Calculated properties

Pca2₁ ZrO2 with 6.25% Tb on cation sites, compensated by vacancies on 1.56% of O sites, stress-free, one quasi-random Zr30Tb2O63 cell, uniform polarization reversal through the tetragonal structure
functional: DFT-LDA
remark: not checked against measurements
energy barrier to polarisation reversal, ΔEb: 25.9 meV per formula unit
energy difference between the reversed and initial states at fixed dopant positions: 13.6 meV per formula unit
Psp (half the switching charge along c): 50.0 μC cm⁻²

polar orthorhombic (Pca21) Hf0.5Zr0.5O2 with Er on 6.25% of the cation sites and compensating vacancies on 1.56% of the O sites, (111) film at 0% biaxial strain, one quasi-random Hf15Zr15Er2O63 cell, lowest unconstrained path found for polarization reversal in 32 formula units
functional: r²SCAN
remark: not checked against measurements
energy barrier to polarisation reversal, ΔEb: 42.6 meV per formula unit

Pca2₁ Hf0.5Zr0.5O2 with 6.25% Mg on cation sites, compensated by vacancies on 3.12% of O sites, (111) film at 0% biaxial strain, one quasi-random Hf15Zr15Mg2O62 cell, uniform polarization reversal with oxygen crossing the cation planes, through Pbcm
functional: DFT-LDA
remark: not checked against measurements
energy barrier to polarisation reversal, ΔEb: 161.9 meV per formula unit
energy difference between the reversed and initial states at fixed dopant positions: 19.0 meV per formula unit
Psp (half the switching charge along c): 69.4 μC cm⁻²

polar orthorhombic (Pca21) ZrO2 with Al on 6.25% of the cation sites and Ta on 6.25% of the cation sites, (001) film at -2% biaxial strain, one quasi-random Zr28Al2Ta2O64 cell, uniform polarization reversal with oxygen crossing the cation planes, through Pbcm
functional: GGA-PBEsol
remark: not checked against measurements
energy barrier to polarisation reversal, ΔEb: 111.7 meV per formula unit
energy difference between the reversed and initial states at fixed dopant positions: 1.5 meV per formula unit
Psp (half the switching charge along c): 70.1 μC cm⁻²